Calculated properties

At the HSE03 level, intermetallic TaRu2Pt (C2/m) shows a computed E_gap of 0.0 eV.